Relaxed structures from a DFT study of Y2O3 (Ia-3); bixbyite-type structure, in tension along [100]

They can include metastable forms, forms that only their symmetry keeps from distorting, and reference structures, such as a clean host or a free molecule. Many lattices were held, and may come from another functional.

The crystal (Y2O3), relaxed in r2SCAN with its tensile strain held at 1% and its other strains free:
{"group": "Ibca", "cell": {"a": 10.578, "b": 10.578, "c": 10.719}, "sites": [["O", "16f", 0.109, 0.1519, 0.38], ["O", "16f", 0.1199, 0.1088, 0.6509], ["O", "16f", 0.1524, 0.1202, 0.11], ["Y", "8b", 0.25, 0.25, 0.25], ["Y", "8c", 0.0328, 0, 0.25], ["Y", "8d", 0.25, 0.0326, 0.5], ["Y", "8e", 0, 0.25, 0.0325]]}

The crystal (Y2O3), relaxed in r2SCAN with its tensile strain held at 2.5% and its other strains free:
{"group": "Ibca", "cell": {"a": 10.526, "b": 10.527, "c": 10.878}, "sites": [["O", "16f", 0.1087, 0.1521, 0.6199], ["O", "16f", 0.1196, 0.1082, 0.3503], ["O", "16f", 0.1532, 0.1204, 0.8889], ["Y", "8b", 0.25, 0.25, 0.25], ["Y", "8c", 0.033, 0, 0.75], ["Y", "8d", 0.25, 0.0325, 0.5], ["Y", "8e", 0, 0.25, 0.4676]]}

The crystal (Y2O3), relaxed in r2SCAN with its tensile strain held at 5% and its other strains free:
{"group": "Ibca", "cell": {"a": 10.446, "b": 10.449, "c": 11.144}, "sites": [["O", "16f", 0.1083, 0.1524, 0.3802], ["O", "16f", 0.1191, 0.1072, 0.648], ["O", "16f", 0.1546, 0.1207, 0.1126], ["Y", "8b", 0.25, 0.25, 0.25], ["Y", "8c", 0.0333, 0, 0.25], ["Y", "8d", 0.25, 0.0323, 0.5], ["Y", "8e", 0, 0.25, 0.0322]]}

The crystal (Y2O3), relaxed in r2SCAN with its tensile strain held at 7.5% and its other strains free:
{"group": "Ibca", "cell": {"a": 10.371, "b": 10.376, "c": 11.409}, "sites": [["O", "16f", 0.1079, 0.1527, 0.1196], ["O", "16f", 0.1186, 0.1062, 0.8536], ["O", "16f", 0.1561, 0.1211, 0.3859], ["Y", "8b", 0.25, 0.25, 0.25], ["Y", "8c", 0.0335, 0, 0.25], ["Y", "8d", 0.25, 0.0319, 0], ["Y", "8e", 0, 0.25, 0.4677]]}

The crystal (Y2O3), relaxed in r2SCAN with its tensile strain held at 10% and its other strains free:
{"group": "Ibca", "cell": {"a": 10.298, "b": 10.313, "c": 11.674}, "sites": [["O", "16f", 0.1076, 0.1526, 0.6195], ["O", "16f", 0.1179, 0.1052, 0.3548], ["O", "16f", 0.1574, 0.1217, 0.8849], ["Y", "8b", 0.25, 0.25, 0.25], ["Y", "8c", 0.0335, 0, 0.75], ["Y", "8d", 0.25, 0.0315, 0.5], ["Y", "8e", 0, 0.25, 0.4679]]}

The crystal (Y2O3), relaxed in r2SCAN with its tensile strain held at 12.5% and its other strains free:
{"group": "Ibca", "cell": {"a": 10.232, "b": 10.264, "c": 11.94}, "sites": [["O", "16f", 0.1073, 0.1522, 0.3807], ["O", "16f", 0.1172, 0.1044, 0.6442], ["O", "16f", 0.1588, 0.1224, 0.116], ["Y", "8b", 0.25, 0.25, 0.25], ["Y", "8c", 0.0334, 0, 0.25], ["Y", "8d", 0.25, 0.0309, 0.5], ["Y", "8e", 0, 0.25, 0.0323]]}

The crystal (Y2O3), relaxed in r2SCAN with its tensile strain held at 15% and its other strains free:
{"group": "Ibca", "cell": {"a": 10.166, "b": 10.223, "c": 12.205}, "sites": [["O", "16f", 0.1069, 0.1517, 0.6188], ["O", "16f", 0.1166, 0.1036, 0.3564], ["O", "16f", 0.1604, 0.1231, 0.883], ["Y", "8b", 0.25, 0.25, 0.25], ["Y", "8c", 0.0333, 0, 0.75], ["Y", "8d", 0.25, 0.0304, 0.5], ["Y", "8e", 0, 0.25, 0.4662]]}

The crystal (Y2O3), relaxed in r2SCAN with its tensile strain held at 17.5% and its other strains free:
{"group": "Ibca", "cell": {"a": 10.101, "b": 10.199, "c": 12.47}, "sites": [["O", "16f", 0.1065, 0.1508, 0.1182], ["O", "16f", 0.1158, 0.1032, 0.8567], ["O", "16f", 0.1622, 0.1238, 0.3822], ["Y", "8b", 0.25, 0.25, 0.25], ["Y", "8c", 0.0332, 0, 0.25], ["Y", "8d", 0.25, 0.0298, 0], ["Y", "8e", 0, 0.25, 0.4646]]}

The crystal (Y2O3), relaxed in r2SCAN with its tensile strain held at 20% and its other strains free:
{"group": "Ibca", "cell": {"a": 10.032, "b": 10.196, "c": 12.736}, "sites": [["O", "16f", 0.1062, 0.1493, 0.3824], ["O", "16f", 0.1149, 0.1032, 0.6436], ["O", "16f", 0.164, 0.1247, 0.1186], ["Y", "8b", 0.25, 0.25, 0.25], ["Y", "8c", 0.033, 0, 0.25], ["Y", "8d", 0.25, 0.0293, 0.5], ["Y", "8e", 0, 0.25, 0.0374]]}

The crystal (Y2O3), relaxed in r2SCAN with its tensile strain held at 22.5% and its other strains free:
{"group": "Ibca", "cell": {"a": 9.953, "b": 10.221, "c": 13.001}, "sites": [["O", "16f", 0.1057, 0.1469, 0.1163], ["O", "16f", 0.1139, 0.104, 0.8552], ["O", "16f", 0.1664, 0.1256, 0.3806], ["Y", "8b", 0.25, 0.25, 0.25], ["Y", "8c", 0.0331, 0, 0.25], ["Y", "8d", 0.25, 0.0286, 0], ["Y", "8e", 0, 0.25, 0.4592]]}

The crystal (Y2O3), relaxed in r2SCAN with its tensile strain held at 25% and its other strains free:
{"group": "Ibca", "cell": {"a": 9.136, "b": 10.854, "c": 13.266}, "sites": [["O", "16f", 0.0811, 0.1258, 0.4114], ["O", "16f", 0.1179, 0.1144, 0.6631], ["O", "16f", 0.1813, 0.1282, 0.1226], ["Y", "8b", 0.25, 0.25, 0.25], ["Y", "8c", 0.032, 0, 0.25], ["Y", "8d", 0.25, 0.0151, 0.5], ["Y", "8e", 0, 0.25, 0.0444]]}

The crystal (Y2O3), relaxed in r2SCAN with its tensile strain held at 23.75% and its other strains free:
{"group": "Ibca", "cell": {"a": 9.898, "b": 10.255, "c": 13.134}, "sites": [["O", "16f", 0.1052, 0.145, 0.3848], ["O", "16f", 0.1133, 0.105, 0.6466], ["O", "16f", 0.168, 0.1261, 0.12], ["Y", "8b", 0.25, 0.25, 0.25], ["Y", "8c", 0.0333, 0, 0.25], ["Y", "8d", 0.25, 0.0284, 0.5], ["Y", "8e", 0, 0.25, 0.0434]]}

The crystal (Y2O3), relaxed in r2SCAN with its tensile strain held at 23.13% and its other strains free:
{"group": "Ibca", "cell": {"a": 9.916, "b": 10.247, "c": 13.068}, "sites": [["O", "16f", 0.1054, 0.1456, 0.8846], ["O", "16f", 0.1136, 0.1048, 0.1462], ["O", "16f", 0.1674, 0.1259, 0.6198], ["Y", "8b", 0.25, 0.25, 0.25], ["Y", "8c", 0.0334, 0, 0.75], ["Y", "8d", 0.25, 0.0285, 0], ["Y", "8e", 0, 0.25, 0.0424]]}

The crystal (Y2O3), relaxed in r2SCAN with its tensile strain held at 24.37% and its other strains free, with forces of up to 0.14 eV/Å left:
{"group": "Ibca", "cell": {"a": 9.293, "b": 10.759, "c": 13.199}, "sites": [["O", "16f", 0.0855, 0.1292, 0.4094], ["O", "16f", 0.1152, 0.1145, 0.6622], ["O", "16f", 0.1782, 0.1265, 0.1228], ["Y", "8b", 0.25, 0.25, 0.25], ["Y", "8c", 0.0336, 0, 0.25], ["Y", "8d", 0.25, 0.0166, 0.5], ["Y", "8e", 0, 0.25, 0.0443]]}

The crystal (Y2O3), relaxed in r2SCAN with its tensile strain held at 23.75% and its other strains free:
{"group": "Ibca", "cell": {"a": 9.266, "b": 10.757, "c": 13.134}, "sites": [["O", "16f", 0.0837, 0.128, 0.4053], ["O", "16f", 0.1179, 0.1138, 0.6592], ["O", "16f", 0.1788, 0.128, 0.1214], ["Y", "8b", 0.25, 0.25, 0.25], ["Y", "8c", 0.0315, 0, 0.25], ["Y", "8d", 0.25, 0.0184, 0.5], ["Y", "8e", 0, 0.25, 0.0425]]}

The crystal (Y2O3), relaxed in r2SCAN with its tensile strain held at 23.13% and its other strains free:
{"group": "Ibca", "cell": {"a": 9.384, "b": 10.675, "c": 13.068}, "sites": [["O", "16f", 0.0877, 0.1315, 0.4011], ["O", "16f", 0.1174, 0.1127, 0.6565], ["O", "16f", 0.1767, 0.1271, 0.1212], ["Y", "8b", 0.25, 0.25, 0.25], ["Y", "8c", 0.0317, 0, 0.25], ["Y", "8d", 0.25, 0.0211, 0.5], ["Y", "8e", 0, 0.25, 0.0419]]}

The crystal (Y2O3), relaxed in r2SCAN with its tensile strain held at 22.5% and its other strains free:
{"group": "Ibca", "cell": {"a": 9.503, "b": 10.594, "c": 13.001}, "sites": [["O", "16f", 0.0915, 0.1347, 0.603], ["O", "16f", 0.1168, 0.1118, 0.346], ["O", "16f", 0.1747, 0.1264, 0.8792], ["Y", "8b", 0.25, 0.25, 0.25], ["Y", "8c", 0.0321, 0, 0.75], ["Y", "8d", 0.25, 0.0236, 0.5], ["Y", "8e", 0, 0.25, 0.4587]]}

The crystal (Y2O3), relaxed in r2SCAN with its tensile strain held at 21.25% and its other strains free:
{"group": "Ibca", "cell": {"a": 9.877, "b": 10.306, "c": 12.868}, "sites": [["O", "16f", 0.1025, 0.1449, 0.6132], ["O", "16f", 0.115, 0.1058, 0.3532], ["O", "16f", 0.1673, 0.1252, 0.8804], ["Y", "8b", 0.25, 0.25, 0.25], ["Y", "8c", 0.0331, 0, 0.75], ["Y", "8d", 0.25, 0.0278, 0.5], ["Y", "8e", 0, 0.25, 0.4603]]}

The crystal (Y2O3), relaxed in r2SCAN with its tensile strain held at 20.62% and its other strains free:
{"group": "Ibca", "cell": {"a": 9.892, "b": 10.309, "c": 12.801}, "sites": [["O", "16f", 0.1029, 0.1452, 0.3862], ["O", "16f", 0.1152, 0.1061, 0.6467], ["O", "16f", 0.1669, 0.125, 0.1193], ["Y", "8b", 0.25, 0.25, 0.25], ["Y", "8c", 0.0331, 0, 0.25], ["Y", "8d", 0.25, 0.0285, 0.5], ["Y", "8e", 0, 0.25, 0.0389]]}

The crystal (Y2O3), relaxed in PBEsol with its tensile strain held at 1% and its other strains free:
{"group": "Ibca", "cell": {"a": 10.509, "b": 10.509, "c": 10.65}, "sites": [["O", "16f", 0.1091, 0.1517, 0.8799], ["O", "16f", 0.12, 0.1089, 0.1507], ["O", "16f", 0.1521, 0.1203, 0.6101], ["Y", "8b", 0.25, 0.25, 0.25], ["Y", "8c", 0.033, 0, 0.75], ["Y", "8d", 0.25, 0.0328, 0], ["Y", "8e", 0, 0.25, 0.0327]]}

The crystal (Y2O3), relaxed in PBEsol with its tensile strain held at 2.5% and its other strains free:
{"group": "Ibca", "cell": {"a": 10.458, "b": 10.459, "c": 10.808}, "sites": [["O", "16f", 0.1088, 0.152, 0.1201], ["O", "16f", 0.1198, 0.1083, 0.8505], ["O", "16f", 0.153, 0.1205, 0.3888], ["Y", "8b", 0.25, 0.25, 0.25], ["Y", "8c", 0.0332, 0, 0.25], ["Y", "8d", 0.25, 0.0327, 0], ["Y", "8e", 0, 0.25, 0.4674]]}

The crystal (Y2O3), relaxed in PBEsol with its tensile strain held at 5% and its other strains free:
{"group": "Ibca", "cell": {"a": 10.376, "b": 10.378, "c": 11.072}, "sites": [["O", "16f", 0.1084, 0.1523, 0.38], ["O", "16f", 0.1193, 0.1073, 0.6477], ["O", "16f", 0.1543, 0.1208, 0.1127], ["Y", "8b", 0.25, 0.25, 0.25], ["Y", "8c", 0.0336, 0, 0.25], ["Y", "8d", 0.25, 0.0326, 0.5], ["Y", "8e", 0, 0.25, 0.0324]]}

The crystal (Y2O3), relaxed in PBEsol with its tensile strain held at 7.5% and its other strains free:
{"group": "Ibca", "cell": {"a": 10.301, "b": 10.305, "c": 11.335}, "sites": [["O", "16f", 0.1079, 0.1525, 0.3802], ["O", "16f", 0.1189, 0.1063, 0.6462], ["O", "16f", 0.1557, 0.1212, 0.1141], ["Y", "8b", 0.25, 0.25, 0.25], ["Y", "8c", 0.0337, 0, 0.25], ["Y", "8d", 0.25, 0.0322, 0.5], ["Y", "8e", 0, 0.25, 0.0326]]}

The crystal (Y2O3), relaxed in PBEsol with its tensile strain held at 10% and its other strains free:
{"group": "Ibca", "cell": {"a": 10.229, "b": 10.241, "c": 11.599}, "sites": [["O", "16f", 0.1076, 0.1525, 0.8803], ["O", "16f", 0.1183, 0.1053, 0.145], ["O", "16f", 0.1569, 0.1217, 0.6151], ["Y", "8b", 0.25, 0.25, 0.25], ["Y", "8c", 0.0337, 0, 0.75], ["Y", "8d", 0.25, 0.0317, 0], ["Y", "8e", 0, 0.25, 0.0324]]}

The crystal (Y2O3), relaxed in PBEsol with its tensile strain held at 12.5% and its other strains free:
{"group": "Ibca", "cell": {"a": 10.162, "b": 10.189, "c": 11.862}, "sites": [["O", "16f", 0.1073, 0.1522, 0.8805], ["O", "16f", 0.1176, 0.1044, 0.144], ["O", "16f", 0.1583, 0.1224, 0.6161], ["Y", "8b", 0.25, 0.25, 0.25], ["Y", "8c", 0.0335, 0, 0.75], ["Y", "8d", 0.25, 0.0312, 0], ["Y", "8e", 0, 0.25, 0.0327]]}

The crystal (Y2O3), relaxed in PBEsol with its tensile strain held at 15% and its other strains free:
{"group": "Ibca", "cell": {"a": 10.099, "b": 10.146, "c": 12.126}, "sites": [["O", "16f", 0.107, 0.1517, 0.3807], ["O", "16f", 0.1169, 0.1036, 0.6432], ["O", "16f", 0.1597, 0.1231, 0.1169], ["Y", "8b", 0.25, 0.25, 0.25], ["Y", "8c", 0.0334, 0, 0.25], ["Y", "8d", 0.25, 0.0307, 0.5], ["Y", "8e", 0, 0.25, 0.0334]]}

The crystal (Y2O3), relaxed in PBEsol with its tensile strain held at 17.5% and its other strains free:
{"group": "Ibca", "cell": {"a": 10.037, "b": 10.11, "c": 12.39}, "sites": [["O", "16f", 0.1066, 0.1511, 0.1188], ["O", "16f", 0.1163, 0.1028, 0.8572], ["O", "16f", 0.1614, 0.1239, 0.3822], ["Y", "8b", 0.25, 0.25, 0.25], ["Y", "8c", 0.0332, 0, 0.25], ["Y", "8d", 0.25, 0.03, 0], ["Y", "8e", 0, 0.25, 0.4646]]}

The crystal (Y2O3), relaxed in PBEsol with its tensile strain held at 20% and its other strains free:
{"group": "Ibca", "cell": {"a": 9.975, "b": 10.099, "c": 12.653}, "sites": [["O", "16f", 0.1064, 0.1498, 0.1184], ["O", "16f", 0.1153, 0.1026, 0.8572], ["O", "16f", 0.1632, 0.1247, 0.3815], ["Y", "8b", 0.25, 0.25, 0.25], ["Y", "8c", 0.0329, 0, 0.25], ["Y", "8d", 0.25, 0.0295, 0], ["Y", "8e", 0, 0.25, 0.4626]]}

The crystal (Y2O3), relaxed in PBEsol with its tensile strain held at 22.5% and its other strains free:
{"group": "Ibca", "cell": {"a": 9.907, "b": 10.11, "c": 12.917}, "sites": [["O", "16f", 0.1062, 0.1478, 0.3822], ["O", "16f", 0.1142, 0.1029, 0.6436], ["O", "16f", 0.1654, 0.1257, 0.1193], ["Y", "8b", 0.25, 0.25, 0.25], ["Y", "8c", 0.033, 0, 0.25], ["Y", "8d", 0.25, 0.029, 0.5], ["Y", "8e", 0, 0.25, 0.0407]]}

The crystal (Y2O3), relaxed in PBEsol with its tensile strain held at 25% and its other strains free, with forces of up to 0.13 eV/Å left:
{"group": "Ibca", "cell": {"a": 9.684, "b": 10.324, "c": 13.18}, "sites": [["O", "16f", 0.1054, 0.1382, 0.6121], ["O", "16f", 0.1117, 0.1102, 0.3474], ["O", "16f", 0.1721, 0.1268, 0.8789], ["Y", "8b", 0.25, 0.25, 0.25], ["Y", "8c", 0.0367, 0, 0.75], ["Y", "8d", 0.25, 0.0283, 0.5], ["Y", "8e", 0, 0.25, 0.4493]]}

The crystal (Y2O3), relaxed in PBEsol with its tensile strain held at 23.75% and its other strains free:
{"group": "Ibca", "cell": {"a": 9.769, "b": 10.243, "c": 13.049}, "sites": [["O", "16f", 0.1053, 0.1421, 0.386], ["O", "16f", 0.1128, 0.1072, 0.6487], ["O", "16f", 0.1693, 0.1262, 0.1204], ["Y", "8b", 0.25, 0.25, 0.25], ["Y", "8c", 0.0352, 0, 0.25], ["Y", "8d", 0.25, 0.0282, 0.5], ["Y", "8e", 0, 0.25, 0.0458]]}

The crystal (Y2O3), relaxed in PBEsol with its tensile strain held at 23.13% and its other strains free:
{"group": "Ibca", "cell": {"a": 9.781, "b": 10.235, "c": 12.983}, "sites": [["O", "16f", 0.1049, 0.1429, 0.6142], ["O", "16f", 0.1133, 0.1071, 0.3519], ["O", "16f", 0.1688, 0.1258, 0.8798], ["Y", "8b", 0.25, 0.25, 0.25], ["Y", "8c", 0.0348, 0, 0.75], ["Y", "8d", 0.25, 0.0287, 0.5], ["Y", "8e", 0, 0.25, 0.4554]]}

The crystal (Y2O3), relaxed in PBEsol with its tensile strain held at 22.82% and its other strains free:
{"group": "Ibca", "cell": {"a": 9.79, "b": 10.232, "c": 12.951}, "sites": [["O", "16f", 0.1049, 0.1433, 0.8857], ["O", "16f", 0.1134, 0.107, 0.1479], ["O", "16f", 0.1684, 0.1257, 0.6201], ["Y", "8b", 0.25, 0.25, 0.25], ["Y", "8c", 0.0348, 0, 0.75], ["Y", "8d", 0.25, 0.0288, 0], ["Y", "8e", 0, 0.25, 0.0441]]}

The crystal (Y2O3), relaxed in PBEsol with its tensile strain held at 27.5% and its other strains free, with forces of up to 0.18 eV/Å left:
{"group": "Ibca", "cell": {"a": 8.605, "b": 11.057, "c": 13.444}, "sites": [["O", "16f", 0.0684, 0.1164, 0.9257], ["O", "16f", 0.1224, 0.1129, 0.1704], ["O", "16f", 0.1865, 0.133, 0.6227], ["Y", "8b", 0.25, 0.25, 0.25], ["Y", "8c", 0.0343, 0, 0.75], ["Y", "8d", 0.25, 0.0031, 0], ["Y", "8e", 0, 0.25, 0.0453]]}

The crystal (Y2O3), relaxed in PBEsol with its tensile strain held at 24.31% and its other strains free, with forces of up to 0.11 eV/Å left:
{"group": "Ibca", "cell": {"a": 9.695, "b": 10.313, "c": 13.108}, "sites": [["O", "16f", 0.1046, 0.1394, 0.612], ["O", "16f", 0.1122, 0.1096, 0.3486], ["O", "16f", 0.1714, 0.1263, 0.879], ["Y", "8b", 0.25, 0.25, 0.25], ["Y", "8c", 0.0361, 0, 0.75], ["Y", "8d", 0.25, 0.0282, 0.5], ["Y", "8e", 0, 0.25, 0.4516]]}

The crystal (Y2O3), relaxed in PBEsol with its tensile strain held at 23.75% and its other strains free:
{"group": "Ibca", "cell": {"a": 9.253, "b": 10.634, "c": 13.049}, "sites": [["O", "16f", 0.0853, 0.1295, 0.0975], ["O", "16f", 0.1183, 0.1127, 0.843], ["O", "16f", 0.1772, 0.1279, 0.3787], ["Y", "8b", 0.25, 0.25, 0.25], ["Y", "8c", 0.0317, 0, 0.25], ["Y", "8d", 0.25, 0.0203, 0], ["Y", "8e", 0, 0.25, 0.4572]]}

The crystal (Y2O3), relaxed in PBEsol with its tensile strain held at 21.86% and its other strains free:
{"group": "Ibca", "cell": {"a": 10.02, "b": 10.038, "c": 12.849}, "sites": [["O", "16f", 0.1101, 0.1495, 0.38], ["O", "16f", 0.1127, 0.1018, 0.643], ["O", "16f", 0.1636, 0.1253, 0.119], ["Y", "8b", 0.25, 0.25, 0.25], ["Y", "8c", 0.0339, 0, 0.25], ["Y", "8d", 0.25, 0.0297, 0.5], ["Y", "8e", 0, 0.25, 0.0415]]}

The crystal (Y2O3), relaxed in PBEsol with its tensile strain held at 22.18% and its other strains free:
{"group": "Ibca", "cell": {"a": 9.996, "b": 10.065, "c": 12.883}, "sites": [["O", "16f", 0.1102, 0.1487, 0.3801], ["O", "16f", 0.1125, 0.1028, 0.6433], ["O", "16f", 0.1645, 0.1252, 0.1191], ["Y", "8b", 0.25, 0.25, 0.25], ["Y", "8c", 0.0345, 0, 0.25], ["Y", "8d", 0.25, 0.0304, 0.5], ["Y", "8e", 0, 0.25, 0.043]]}

The crystal (Y2O3), relaxed in PBEsol with its tensile strain held at 23.13% and its other strains free:
{"group": "Ibca", "cell": {"a": 9.37, "b": 10.542, "c": 12.983}, "sites": [["O", "16f", 0.0899, 0.1329, 0.6028], ["O", "16f", 0.1169, 0.1119, 0.346], ["O", "16f", 0.1759, 0.1272, 0.8794], ["Y", "8b", 0.25, 0.25, 0.25], ["Y", "8c", 0.0321, 0, 0.75], ["Y", "8d", 0.25, 0.0229, 0.5], ["Y", "8e", 0, 0.25, 0.458]]}

The crystal (Y2O3), relaxed in PBEsol with its tensile strain held at 22.82% and its other strains free:
{"group": "Ibca", "cell": {"a": 9.416, "b": 10.512, "c": 12.951}, "sites": [["O", "16f", 0.0913, 0.1341, 0.6051], ["O", "16f", 0.117, 0.1114, 0.3475], ["O", "16f", 0.1754, 0.1272, 0.88], ["Y", "8b", 0.25, 0.25, 0.25], ["Y", "8c", 0.0318, 0, 0.75], ["Y", "8d", 0.25, 0.0239, 0.5], ["Y", "8e", 0, 0.25, 0.4586]]}

The crystal (Y2O3), relaxed in RPBE with its tensile strain held at 1% and its other strains free:
{"group": "Ibca", "cell": {"a": 10.708, "b": 10.709, "c": 10.85}, "sites": [["O", "16f", 0.109, 0.152, 0.6199], ["O", "16f", 0.1197, 0.1088, 0.3491], ["O", "16f", 0.1524, 0.1202, 0.89], ["Y", "8b", 0.25, 0.25, 0.25], ["Y", "8c", 0.0331, 0, 0.75], ["Y", "8d", 0.25, 0.0329, 0.5], ["Y", "8e", 0, 0.25, 0.4671]]}

The crystal (Y2O3), relaxed in RPBE with its tensile strain held at 2.5% and its other strains free:
{"group": "Ibca", "cell": {"a": 10.66, "b": 10.661, "c": 11.012}, "sites": [["O", "16f", 0.1087, 0.1522, 0.3802], ["O", "16f", 0.1194, 0.1081, 0.6497], ["O", "16f", 0.1534, 0.1204, 0.1112], ["Y", "8b", 0.25, 0.25, 0.25], ["Y", "8c", 0.0334, 0, 0.25], ["Y", "8d", 0.25, 0.0328, 0.5], ["Y", "8e", 0, 0.25, 0.0328]]}

The crystal (Y2O3), relaxed in RPBE with its tensile strain held at 5% and its other strains free:
{"group": "Ibca", "cell": {"a": 10.584, "b": 10.587, "c": 11.28}, "sites": [["O", "16f", 0.1084, 0.1525, 0.3803], ["O", "16f", 0.1187, 0.1072, 0.6479], ["O", "16f", 0.1549, 0.1207, 0.1128], ["Y", "8b", 0.25, 0.25, 0.25], ["Y", "8c", 0.0338, 0, 0.25], ["Y", "8d", 0.25, 0.0328, 0.5], ["Y", "8e", 0, 0.25, 0.0329]]}

The crystal (Y2O3), relaxed in RPBE with its tensile strain held at 7.5% and its other strains free:
{"group": "Ibca", "cell": {"a": 10.515, "b": 10.519, "c": 11.549}, "sites": [["O", "16f", 0.1082, 0.1526, 0.3805], ["O", "16f", 0.1181, 0.1063, 0.6463], ["O", "16f", 0.1563, 0.1211, 0.1143], ["Y", "8b", 0.25, 0.25, 0.25], ["Y", "8c", 0.034, 0, 0.25], ["Y", "8d", 0.25, 0.0324, 0.5], ["Y", "8e", 0, 0.25, 0.0331]]}

The crystal (Y2O3), relaxed in RPBE with its tensile strain held at 10% and its other strains free:
{"group": "Ibca", "cell": {"a": 10.449, "b": 10.461, "c": 11.817}, "sites": [["O", "16f", 0.1079, 0.1525, 0.6193], ["O", "16f", 0.1173, 0.1053, 0.3549], ["O", "16f", 0.1578, 0.1217, 0.8845], ["Y", "8b", 0.25, 0.25, 0.25], ["Y", "8c", 0.0341, 0, 0.75], ["Y", "8d", 0.25, 0.032, 0.5], ["Y", "8e", 0, 0.25, 0.4665]]}

The crystal (Y2O3), relaxed in RPBE with its tensile strain held at 12.5% and its other strains free:
{"group": "Ibca", "cell": {"a": 10.391, "b": 10.414, "c": 12.086}, "sites": [["O", "16f", 0.1077, 0.1521, 0.381], ["O", "16f", 0.1165, 0.1043, 0.644], ["O", "16f", 0.1592, 0.1225, 0.1165], ["Y", "8b", 0.25, 0.25, 0.25], ["Y", "8c", 0.0338, 0, 0.25], ["Y", "8d", 0.25, 0.0314, 0.5], ["Y", "8e", 0, 0.25, 0.0342]]}

The crystal (Y2O3), relaxed in RPBE with its tensile strain held at 15% and its other strains free:
{"group": "Ibca", "cell": {"a": 10.334, "b": 10.376, "c": 12.354}, "sites": [["O", "16f", 0.1075, 0.1515, 0.3812], ["O", "16f", 0.1156, 0.1033, 0.6434], ["O", "16f", 0.1608, 0.1235, 0.1172], ["Y", "8b", 0.25, 0.25, 0.25], ["Y", "8c", 0.0335, 0, 0.25], ["Y", "8d", 0.25, 0.0308, 0.5], ["Y", "8e", 0, 0.25, 0.0353]]}

The crystal (Y2O3), relaxed in RPBE with its tensile strain held at 17.5% and its other strains free:
{"group": "Ibca", "cell": {"a": 10.284, "b": 10.355, "c": 12.623}, "sites": [["O", "16f", 0.1074, 0.1503, 0.3815], ["O", "16f", 0.1146, 0.1026, 0.643], ["O", "16f", 0.1625, 0.1247, 0.118], ["Y", "8b", 0.25, 0.25, 0.25], ["Y", "8c", 0.0331, 0, 0.25], ["Y", "8d", 0.25, 0.0301, 0.5], ["Y", "8e", 0, 0.25, 0.0371]]}

The crystal (Y2O3), relaxed in RPBE with its tensile strain held at 20% and its other strains free:
{"group": "Ibca", "cell": {"a": 10.232, "b": 10.351, "c": 12.892}, "sites": [["O", "16f", 0.1075, 0.1486, 0.3817], ["O", "16f", 0.1132, 0.1025, 0.6433], ["O", "16f", 0.1644, 0.1258, 0.1186], ["Y", "8b", 0.25, 0.25, 0.25], ["Y", "8c", 0.033, 0, 0.25], ["Y", "8d", 0.25, 0.0298, 0.5], ["Y", "8e", 0, 0.25, 0.0402]]}

The crystal (Y2O3), relaxed in RPBE with its tensile strain held at 22.5% and its other strains free:
{"group": "Ibca", "cell": {"a": 10.176, "b": 10.404, "c": 13.16}, "sites": [["O", "16f", 0.1091, 0.1446, 0.3824], ["O", "16f", 0.111, 0.105, 0.6464], ["O", "16f", 0.1673, 0.1267, 0.1198], ["Y", "8b", 0.25, 0.25, 0.25], ["Y", "8c", 0.0349, 0, 0.25], ["Y", "8d", 0.25, 0.03, 0.5], ["Y", "8e", 0, 0.25, 0.0472]]}

The crystal (Y2O3), relaxed in RPBE with its tensile strain held at 21.25% and its other strains free:
{"group": "Ibca", "cell": {"a": 10.194, "b": 10.404, "c": 13.026}, "sites": [["O", "16f", 0.1091, 0.1455, 0.6176], ["O", "16f", 0.1115, 0.1052, 0.354], ["O", "16f", 0.1665, 0.126, 0.8803], ["Y", "8b", 0.25, 0.25, 0.25], ["Y", "8c", 0.0352, 0, 0.75], ["Y", "8d", 0.25, 0.0304, 0.5], ["Y", "8e", 0, 0.25, 0.4545]]}

The crystal (Y2O3), relaxed in RPBE with its tensile strain held at 20.62% and its other strains free:
{"group": "Ibca", "cell": {"a": 10.211, "b": 10.38, "c": 12.958}, "sites": [["O", "16f", 0.1083, 0.147, 0.3821], ["O", "16f", 0.1123, 0.104, 0.6446], ["O", "16f", 0.1656, 0.1258, 0.1193], ["Y", "8b", 0.25, 0.25, 0.25], ["Y", "8c", 0.0342, 0, 0.25], ["Y", "8d", 0.25, 0.0302, 0.5], ["Y", "8e", 0, 0.25, 0.043]]}

The crystal (Y2O3), relaxed in RPBE with its tensile strain held at 25% and its other strains free:
{"group": "Ibca", "cell": {"a": 9.628, "b": 10.938, "c": 13.429}, "sites": [["O", "16f", 0.0919, 0.1317, 0.4234], ["O", "16f", 0.1125, 0.1177, 0.6702], ["O", "16f", 0.1763, 0.1239, 0.1283], ["Y", "8b", 0.25, 0.25, 0.25], ["Y", "8c", 0.0311, 0, 0.25], ["Y", "8d", 0.25, 0.0182, 0.5], ["Y", "8e", 0, 0.25, 0.0523]]}

The crystal (Y2O3), relaxed in RPBE with its tensile strain held at 23.75% and its other strains free:
{"group": "Ibca", "cell": {"a": 10.138, "b": 10.474, "c": 13.295}, "sites": [["O", "16f", 0.109, 0.1082, 0.6503], ["O", "16f", 0.1112, 0.1408, 0.3831], ["O", "16f", 0.1696, 0.127, 0.121], ["Y", "8b", 0.25, 0.25, 0.25], ["Y", "8c", 0.0375, 0, 0.25], ["Y", "8d", 0.25, 0.0306, 0.5], ["Y", "8e", 0, 0.25, 0.0535]]}

The crystal (Y2O3), relaxed in RPBE with its tensile strain held at 22.5% and its other strains free:
{"group": "Ibca", "cell": {"a": 9.693, "b": 10.823, "c": 13.16}, "sites": [["O", "16f", 0.0925, 0.1328, 0.4069], ["O", "16f", 0.115, 0.1141, 0.6614], ["O", "16f", 0.1752, 0.1264, 0.1231], ["Y", "8b", 0.25, 0.25, 0.25], ["Y", "8c", 0.0312, 0, 0.25], ["Y", "8d", 0.25, 0.0226, 0.5], ["Y", "8e", 0, 0.25, 0.0459]]}

The crystal (Y2O3), relaxed in RPBE with its tensile strain held at 21.88% and its other strains free:
{"group": "Ibca", "cell": {"a": 10.18, "b": 10.41, "c": 13.094}, "sites": [["O", "16f", 0.1092, 0.1448, 0.1175], ["O", "16f", 0.1111, 0.1054, 0.8538], ["O", "16f", 0.1672, 0.1263, 0.3801], ["Y", "8b", 0.25, 0.25, 0.25], ["Y", "8c", 0.0353, 0, 0.25], ["Y", "8d", 0.25, 0.0304, 0], ["Y", "8e", 0, 0.25, 0.4534]]}
